Computed values

With r2SCAN with spin–orbit coupling, we obtain for electrons in Y3Rh9Sn3Si2 (P-62m) (remark: The undoped crystal's own electrons and holes change the coefficient by 10 μV/K or more up to 10²¹ per cm³ at 300 K, up to 10²¹ at 600 K and up to 10²¹ at 900 K, and the second set's often at heavier doping and lower temperature too. Those values hang on the overlap, and on giving electrons and holes the same relaxation time. HSE06 gives these bands no gap) a thermoelectric power at 600 K and a carrier density of 1e+18 cm⁻³ of -11 μV/K, a thermoelectric power at 600 K and a carrier density of 1e+19 cm⁻³ of -11 μV/K, a thermoelectric power at 600 K and a carrier density of 1e+20 cm⁻³ of -13 μV/K and a thermoelectric power at 600 K and a carrier density of 1e+21 cm⁻³ of -25 μV/K.

Calculations on electrons in cubic CsSnBr3 (Pm-3m) with HSE06 with spin–orbit coupling yield a thermoelectric power at 600 K and a carrier density of 1e+18 cm⁻³ of -327 μV/K, a thermoelectric power at 600 K and a carrier density of 1e+19 cm⁻³ of -187 μV/K and a thermoelectric power at 600 K and a carrier density of 1e+20 cm⁻³ of -100 μV/K.